First-principles data

Calculations on the reaction O-H* + Ru(tmm)(CO)3 → O-Ru(CO)3(tmm·H)* (Ru(tmm)(CO)3 = tricarbonyl(trimethylenemethane)ruthenium) at a full inhibitor layer of (dimethylamino)trimethylsilane (bound by SiMe3(NMe2) + H* → SiC3H9* + C2H7N; 3.0 per nm²), less one molecule per cell, on hydroxylated (-111) surface of monoclinic ZrO2, with 4.5 bridging OH groups per nm² (A = 1.33 nm², P = 10 Pa) with transition-state theory on HSE06-D3(BJ)//r2SCAN+rVV10 (remark: not checked against measurements; with estimated vibrations) yield an Arrhenius activation energy referenced to the adsorbed state at 250 °C of 1.35 eV, a log10 of the rate constant from the adsorbed state in s⁻¹ at 250 °C of 0.1, a log10 of the rate constant of the reverse reaction in s⁻¹ at 250 °C of 8.2 and a log10 of the gross forward rate per site in s⁻¹ at 250 °C, not corrected for the reverse reaction of -5.0.
Calculations on gaseous WF2Cl2⁺ (doublet, cation of: dichlorodifluorotungsten) with ωB97X-D3(BJ) yield a ZPVE of 0.206 eV, a min. harmonic vib. freq. of 88 cm-1 and a highest harmonic vibrational frequency of 786 cm-1.
Calculations on the Rb + Ir system (two neutral atoms in free space) (lowest-lying state found, classical elastic scattering, repulsive part of the interaction, vs. relative kinetic energy) with scalar-relativistic MP2 (remark: not checked against measurements) yield a transport cross-section σtr at E = 100 eV of 4.91 Å², a transport cross-section σtr at E = 300 eV of 3.26 Å², a transport cross-section σtr at E = 1000 eV of 1.89 Å² and a transport cross-section σtr at E = 3000 eV of 1.04 Å².
Calculations on NHNH on Ru(0001) with optB88-vdW//rev-vdW-DF2 (remark: the same calculation in rev-vdW-DF2 missed its lab check) yield an adsorption energy E_ads (negative = bound) of -2.50 eV and a formation energy referenced to gas-phase NH3 and H2 of 0.67 eV.
With transition-state theory on HSE06-D3(BJ)//r2SCAN+rVV10, we obtain for the reaction [C5HF6O2]* + MoO2Cl2 → Cl* + [C5HF6O2]MoO2Cl at a full inhibitor layer of hexafluoroacetylacetone (enol) (bound by Hhfac + NH2* → C5HO2F6* + NH3; 1.7 per nm²), less one molecule per cell, on a-Si3N4 slab terminated by NH2 (4.3 nm⁻²) and NH (4.3 nm⁻²) (A = 1.16 nm², P = 10 Pa) (remark: not checked against measurements; its edge-sharing tetrahedra may be unusually reactive; one patch of a glass that a learned potential made; the slab has a lower form; with estimated vibrations) a log10(net TOF / s⁻¹) at 250 °C, without competing reactions of -14.4, a log10(net TOF / s⁻¹) at 400 °C, without competing reactions of -11.2 and a log10(net TOF / s⁻¹) at 550 °C, without competing reactions of -9.2.
Calculations on interstitial H near the a-Al2O3/a-InGaZnO4 interface (distance to interface 2 = 0.1 Å, in a-Al2O3, CN(O) = 1 at q = +1, CN(Ga) = 1 at q = -1) with HISS (remark: one site in one model; a metastable level in HSE06; the H stays a proton, with its electrons on the stack's own atoms; the same calculation in HSE06 missed its lab check) yield a (0/-1) charge transition level above the VBM of amorphous InGaZnO4 of 3.24 eV.
Calculations on the reaction MoO2(acac)2 → MoO2(acac)* + acac* (MoO2(acac)2 = bis(acetylacetonato)dioxomolybdenum) on a-TiO2 slab with 4.1 surface OH per nm² (A = 1.46 nm², P = 10 Pa) with transition-state theory on ωB97M-V//r2SCAN+rVV10 (remark: r2SCAN+rVV10 missed its lab check on sticking probabilities; a higher saddle may lie on the way; a lower, reacted state exists; an unconfirmed saddle; an upper limit; one patch of a glass that a learned potential made) yield an Arrhenius activation energy referenced to the adsorbed state at 250 °C of 0.67 eV, a log10 of the rate constant from the adsorbed state in s⁻¹ at 250 °C of 5.6, a log10 of the rate constant of the reverse reaction in s⁻¹ at 250 °C of 2.9 and a log10 of the gross forward rate per site in s⁻¹ at 250 °C, not corrected for the reverse reaction of 4.0.
Calculations on the etch step (*Si)2(*SiH)SiH + MeOH(g) → (*Si)2(*SiH)Si(OCH3) + H2(g) (MeOH replacing H) on Si(100)-(2×1) passivated with one H per dimer atom (two per dimer) (1.18 nm² slab cell) with ωB97M-V//r2SCAN+rVV10 with a CCSD(T) cluster correction (remark: not checked against measurements) yield a reactant adsorption energy before reaction (negative means binding) of -0.33 eV, a ΔE (separated reactants → separated products) of -0.74 eV, a final-state energy before desorption, relative to the separated reactants of -0.81 eV and a desorption energy of the gaseous reaction product of 0.07 eV.
With r2SCAN+rVV10, we obtain for the reaction RuO4 → RuO3* + O* (dissociative adsorption) on bare Cu(111) (0.88 nm² cell) (remark: a structure isn't fully relaxed; the saddle covers only a later part of the step) a zero-point vibrational energy (ZPVE) correction to the barrier height, measured from the adsorbed state of -0.02 eV and a ZPE correction to the transition state energy, referenced to the separated reactants of -0.05 eV.
Calculations on Si(CH3)2(OC(CH3)(CHC(CH3)(O))) adsorbed on Mo(110) with rev-vdW-DF2 yield a net QTAIM charge on the adsorbate of -1.58 e, an adsorbate-induced work function change, one adsorbate per 1.75 nm² of -0.70 eV and a highest adsorbate normal-mode frequency (harmonic approximation) of 3037 cm-1.
Calculations on a hafnium self-interstitial (Hf(i)) in baddeleyite-type HfO2 (charge +1, spin 1/2, about C1 symmetry, nucleus: O with 5 Hf at 2.15 to 2.47 Å and 1 O at 2.43 Å, 2.47 Å from the atom with the most spin) with PBEsol on HSE06 geometries yield a ¹⁷O hyperfine coupling (Axx + Ayy + Azz)/3 of -16.4 MHz, a ¹⁷O dipolar hyperfine coupling T (A∥ = a_iso + 2T) of -1.60 MHz, an e²qQ/h for ¹⁷O of -2.16 MHz and a net unpaired spin inside the atomic Voronoi polyhedron of 0.018 electrons.
Calculations on HfCl4 adsorbed on a full inhibitor layer of butylphosphonic acid (bound by BuPO3H2 + OH* → PC4H10O3* + H2O; 4.7 per nm²) on a-Ta2O5 slab with 4.7 surface OH per nm² (A = 1.27 nm², P = 10 Pa) with transition-state theory on optB88-vdW//r2SCAN+rVV10 (remark: not checked against measurements; one patch of a glass that a learned potential made; the slab has a lower form; with estimated vibrations) yield a log10 θeq of the intact molecule at 250 °C, neglecting reactions of -7.1.
With ωB97M-V//ωB97X-D3(BJ), we obtain for gaseous Sb(vinyl) (name: vinylantimony) (remark: the singlet is spin-contaminated, so the true gap is probably about twice this) a singlet–triplet electronic energy gap (ES − ET) of 0.25 eV.
Calculations on Si–Ge bond oxidation by H2O2 in aqueous solution for the Si(OSiH3)(GeH3)2-GeH3 cluster model of SiGe beneath its native oxide (with 3 extra water molecules treated explicitly, 1 mol L⁻¹ etchant, oxidation via a multistep mechanism) with ωB97M-V/SMD//B3LYP-D4 (remark: this method missed its lab check; ωB97M-V's barriers for Ge and SiGe are far above those from measured etch rates) yield an effective activation Gibbs energy at 25 °C (maximum rise above the lowest preceding minimum, reactants included) of 103.6 kJ/mol, a log10 of the per-bond transition state theory rate in s⁻¹ at 25 °C in 1 M etchant of -5.3 and a dilute-limit log k at 25 °C (k = second-order Eyring rate constant per bond in M⁻¹ s⁻¹) of -5.3.
With LAK on r2SCAN geometries, we obtain for an O atom (bonded to 2 In and 2 Ga; 3.92 Å from the defect) at an O vacancy (charge 0; the missing O was bonded to 1 In and 2 Ga; nearest metals In at 1.6 Å, Ga at 1.7 Å, Ga at 2.1 Å, Ga at 3.5 Å and Ga at 3.7 Å) in amorphous In-Ga-Zn oxide (In:Ga:Zn = 1:2:1) (remark: such values missed their lab check; a learned potential made the glass) an electric quadrupole coupling constant C_Q of the O-17 nucleus of -1.75 MHz.
Calculations on Rh(C2H4)2 on Rh(211) with rev-vdW-DF2 (remark: a pose with a barely broken bond is lower; some starts fell apart, so it may be short-lived) yield a d_min(Rh_ads-Rh_surf) of 2.60 Å, a d_min(C–Rh), adsorbate C to surface Rh of 2.09 Å, a d_min(H–Rh), adsorbate H to surface Rh of 1.92 Å, an internal C-H bond length of the adsorbate of 1.15 Å, a maximum Rh–C bond distance in the adsorbate of 2.19 Å and a max. C-C bond length (adsorbate) of 1.48 Å.